Relaxed structures from a DFT study of a recoiling N atom in Si3N4; β-Si3N4 structure, on a threefold axis, bonded to 3 Si, 182-atom cell at 0 K, 15° from pointing at a bonded neighbour, on a line that passes 0.5 Å from the Si atom 1.7 Å ahead

They can include metastable forms, forms that only their symmetry keeps from distorting, and reference structures, such as a clean host or a free molecule. Many lattices were held, and may come from another functional. Learned potentials proposed many of the starting structures, and made any amorphous part.

A supercell after a recoil (104 N and 78 Si atoms), relaxed in r2SCAN:
182
Lattice="11.4032 6.5836 0 11.4032 -6.5836 2.9051 7.6021 0 -11.6204" pbc="T T T"
N 12.727 -0.143 -10.875
Si 9.923 1.216 -10.871
Si 12.897 1.585 -10.878
N 11.303 2.259 -10.869
N 16.126 2.253 -10.89
Si 18.705 3.962 -10.867
N 20.29 4.664 -10.871
Si 20.313 -1.112 -9.46
N 17.456 0.262 -9.459
Si 15.301 2.779 -9.452
N 11.314 -2.137 -9.419
N 14.112 -2.111 -9.419
N 18.919 -2.138 -9.399
Si 9.718 -1.467 -9.418
Si 17.328 -1.464 -9.433
Si 12.698 -1.096 -9.424
N 9.89 0.261 -9.421
N 25.101 0.263 -9.419
N 13.732 2.044 -9.432
N 21.33 2.01 -9.41
Si 22.915 2.727 -9.419
N 15.094 4.487 -9.45
N 17.896 4.457 -9.416
Si 16.501 5.491 -9.416
Si 16.728 -4.997 -7.96
N 15.123 -4.346 -7.968
N 19.939 -4.327 -7.974
Si 14.912 -2.639 -7.974
Si 22.477 -2.607 -7.966
N 16.533 -1.983 -7.976
N 24.062 -1.897 -7.966
N 20.319 -0.197 -8.015
N 12.726 -0.144 -7.973
N 27.951 -0.139 -7.956
Si 9.929 1.219 -7.978
Si 17.432 1.242 -8.036
Si 25.135 1.211 -7.97
Si 20.478 1.532 -7.965
Si 12.913 1.586 -7.971
N 18.881 2.208 -7.952
N 23.74 2.239 -7.971
N 11.312 2.258 -7.973
N 16.125 2.348 -8.022
Si 18.695 3.941 -7.961
N 20.288 4.643 -7.968
N 16.54 6.44 -7.969
N 17.038 0.317 -6.661
Si 20.117 -1.156 -6.57
N 17.573 -4.522 -6.514
Si 19.152 -3.734 -6.53
N 11.316 -2.144 -6.519
N 14.118 -2.116 -6.522
N 21.636 -2.097 -6.51
Si 9.72 -1.467 -6.521
Si 17.201 -1.36 -6.506
Si 24.904 -1.443 -6.519
Si 12.702 -1.101 -6.525
N 9.892 0.262 -6.528
N 25.093 0.275 -6.514
N 13.761 2.027 -6.523
N 21.352 1.978 -6.516
Si 15.358 2.734 -6.508
Si 22.929 2.721 -6.518
N 15.115 4.455 -6.518
N 17.904 4.467 -6.512
Si 13.524 5.118 -6.518
Si 16.501 5.487 -6.515
N 18.935 -0.221 -5.662
Si 16.729 -5.004 -5.07
N 12.342 -4.342 -5.061
N 15.127 -4.343 -5.067
N 19.944 -4.316 -5.073
Si 14.909 -2.636 -5.067
Si 22.483 -2.611 -5.066
N 8.897 -1.924 -5.065
N 16.517 -1.948 -5.056
N 24.069 -1.9 -5.067
N 5.13 -0.15 -5.062
N 12.735 -0.155 -5.075
Si 17.645 1.086 -5.145
Si 9.944 1.205 -5.07
Si 25.141 1.21 -5.06
Si 12.932 1.57 -5.07
N 8.544 2.231 -5.066
N 11.332 2.237 -5.063
N 16.205 2.24 -5.074
N 18.941 2.259 -5.052
Si 18.702 3.961 -5.057
N 12.7 4.665 -5.057
Si 20.531 1.621 -5.039
Si 11.128 3.951 -5.042
N 20.317 -0.165 -4.936
N 17.554 -4.566 -3.61
Si 19.133 -3.87 -3.613
Si 11.547 -3.846 -3.601
N 18.929 -2.153 -3.625
N 11.327 -2.135 -3.61
N 14.114 -2.119 -3.619
N 21.719 -2.125 -3.582
Si 9.73 -1.466 -3.615
Si 17.345 -1.445 -3.605
Si 5.101 -1.1 -3.61
Si 12.71 -1.096 -3.621
N 9.907 0.258 -3.618
N 17.452 0.267 -3.581
N 25.103 0.262 -3.61
N 6.148 2.022 -3.614
N 13.77 2.019 -3.62
N 21.374 2.013 -3.589
Si 7.729 2.728 -3.616
Si 15.371 2.72 -3.639
N 15.129 4.441 -3.612
N 10.306 4.452 -3.596
N 17.911 4.475 -3.605
Si 13.541 5.111 -3.606
Si 20.315 -1.15 -3.497
Si 13.743 -5.379 -2.154
Si 16.714 -5.013 -2.16
N 12.349 -4.347 -2.151
N 15.124 -4.339 -2.165
Si 7.308 -2.624 -2.159
Si 14.921 -2.623 -2.164
N 8.898 -1.925 -2.163
N 16.509 -1.931 -2.159
N 5.129 -0.149 -2.158
N 12.739 -0.149 -2.172
Si 9.939 1.211 -2.17
Si 17.519 1.217 -2.158
Si 5.309 1.572 -2.163
Si 12.925 1.577 -2.168
N 8.537 2.235 -2.165
N 11.326 2.244 -2.161
N 18.921 2.243 -2.155
N 12.697 4.666 -2.154
N 20.337 -0.157 -2.099
Si 20.511 1.571 -2.14
N 16.142 2.258 -2.15
Si 11.115 3.959 -2.146
N 13.708 -6.328 -0.703
N 9.947 -4.559 -0.695
Si 11.531 -3.853 -0.703
N 6.502 -2.117 -0.706
N 11.322 -2.137 -0.704
N 14.107 -2.123 -0.717
N 18.924 -2.139 -0.703
Si 9.728 -1.466 -0.713
Si 17.33 -1.46 -0.705
Si 5.1 -1.095 -0.706
Si 12.707 -1.1 -0.725
Si 20.309 -1.108 -0.66
N 2.291 0.266 -0.701
N 9.896 0.26 -0.721
N 17.5 0.264 -0.701
N 6.134 2.035 -0.711
N 13.744 2.029 -0.705
Si 7.719 2.739 -0.72
Si 15.326 2.741 -0.707
N 10.297 4.46 -0.699
N 15.118 4.456 -0.698
Si 13.526 5.123 -0.7
Si 13.736 -5.376 0.747
N 12.339 -4.348 0.746
N 15.12 -4.341 0.737
Si 7.308 -2.62 0.743
Si 14.914 -2.628 0.734
N 8.897 -1.929 0.739
N 16.493 -1.916 0.744
N 12.727 -0.154 0.723
Si 9.915 1.217 0.721
Si 17.528 1.212 0.748
Si 12.902 1.572 0.743
N 11.308 2.244 0.747
N 20.334 -0.149 0.773
Si 20.509 1.575 0.755
N 16.129 2.237 0.751
N 18.916 2.247 0.751
N 9.947 -4.557 2.199
Si 11.527 -3.857 2.195
N 14.097 -2.136 2.178
N 18.911 -2.128 2.201
Si 17.315 -1.46 2.202
Si 20.302 -1.096 2.22
